Computed values

| formula | system | functional | remark | result |
|---|---|---|---|---|
| 2H-AlN | titanium-hydrogen pair (Ti<sub>Al</sub>–H<sub>i</sub>), spin magnetic moments of 0 and 1 μB in charge states +2 and +1, respectively, metastable in charge state +1 | HSE06 hybrid DFT | one charge is never the lowest (negative U); the pair isn't bound at some charges; such values missed their lab check | Franck–Condon relaxation energy in charge state +2 after a vertical transition from charge state +1 0.87 eV; electron–phonon coupling strength (Huang–Rhys factor) in charge state +2, from the geometry of charge state +1 11; ħΩ (charge +2, +2/+1 configuration coordinate) 70 meV; Franck–Condon relaxation energy in charge state +1 after a vertical transition from charge state +2 0.86 eV; electron–phonon coupling strength (Huang–Rhys factor) in charge state +1, from the geometry of charge state +2 12; ħΩ (charge +1, +2/+1 configuration coordinate) 64 meV |
| amorphous In-Ga oxide (In:Ga = 3:1) | metal with the most spin at an O vacancy holding one H (charge 0; with one electron trapped on metals) | HSE06 on r2SCAN geometries | not checked against measurements; a learned potential made the glass; this method's Ga and In couplings were 30 to 70% too small in two measured radicals; the isotropic part lacks core polarization; such forms are almost never the stable ones; most sites may ionize in a larger cell | a<sub>iso</sub>(¹¹⁵In), mean of 4 In sites 4533 MHz; ¹¹⁵In isotropic hyperfine constant A<sub>iso</sub> (lowest of the 4 sites at which that atom is In) 2695 MHz; maximum isotropic ¹¹⁵In hyperfine coupling constant among 4 sites where that atom is In 6991 MHz; 1σ of the ¹¹⁵In Fermi-contact hyperfine coupling across 4 sites where that is In 1801 MHz |
| F⁻-assisted Ge–Si bond oxidation by H<sub>2</sub>O<sub>2</sub> in water for the GeH(SiH<sub>3</sub>)(OH)-SiH<sub>3</sub> cluster model of SiGe | 3 extra explicit H2O, preassociated etchant at 1 mol/L, multistep oxidation | B3LYP-D4/C-PCM | this method missed its lab check; ωB97M-V's barriers for Ge and SiGe are far above those from measured etch rates | Gibbs free energy increase at 25 °C between the two points that define the ωB97M-V barrier 75.7 kJ/mol |
| bilayer of α-In2Se3-type In2Te3 (fourfold side down) on α-In2Se3-type In2Te3 (fourfold side up) with its upper layer shifted 5/12 of the cell's long diagonal from AcBbA AbBcA stacking | sites lettered from the bottom, anions in capitals, AcBbA BcCaB is at 1/3 | r2SCAN+rVV10 | not checked against measurements; a layer's own planes slip at some shifts, so it may keep its form only by symmetry | ΔE relative to AcBbA BcCaB stacking 11.22 meV per unit cell; van der Waals gap (distance between facing atomic planes) 3.442 angstrom; electrostatic potential of the top vacuum region relative to the bottom one -23.0 mV |